Computed values

[CHGNet 0.3.0 (machine-learned potential)] PbMn2O6 in P-31m, trigonal (remark: not the ground state; without LO-TO splitting): highest optical phonon frequency at Γ = 531 cm-1
[PET-OMat-S (machine-learned potential)] ZrRuCoGa in F-43m, cubic (remark: without LO-TO splitting): highest optical phonon frequency at Γ = 216 cm-1
[DFT (PBEsol)] BaRu2BP in I4mm, tetragonal (remark: without LO-TO splitting): highest optical phonon frequency at Γ = 548 cm-1
[MACE-MPA-0 (machine-learned potential)] FeIr4Zn in P4/mmm (remark: not the ground state; without LO-TO splitting): highest optical phonon frequency at Γ = 209 cm-1
[r2SCAN meta-GGA] ordered Sn0.5Ge3.5C in I-4m2, tetragonal (remark: without LO-TO splitting): highest optical phonon frequency at Γ = 513 cm-1
[DFT (PBEsol)] GaAlNSb in Cc, monoclinic (remark: without LO-TO splitting): highest optical phonon frequency at Γ = 633 cm-1
[PET-MAD-S 1.6 (machine-learned potential)] Y5Sc4Rh4 in I4/m, tetragonal (remark: without LO-TO splitting): highest optical phonon frequency at Γ = 248 cm-1
[PET-OMat-S+D3(BJ) (machine-learned potential)] Cd4ZnSe2Te3 in R3m, rhombohedral (remark: without LO-TO splitting): highest optical phonon frequency at Γ = 214 cm-1
[SevenNet-l3i5+D3(BJ) (machine-learned potential)] InSbS in Cm, monoclinic (remark: without LO-TO splitting): highest optical phonon frequency at Γ = 277 cm-1
[PET-OMat-S+D3(BJ) (machine-learned potential)] AgInSTe in Cc, monoclinic (remark: without LO-TO splitting): highest optical phonon frequency at Γ = 292 cm-1
[EAM (force field)] Ti4AgAl5 in P4/mmm (remark: without LO-TO splitting): highest optical phonon frequency at Γ = 285 cm-1
[DFT (PBEsol)] Au6Cu7 in R-3m, rhombohedral (remark: without LO-TO splitting): highest optical phonon frequency at Γ = 294 cm-1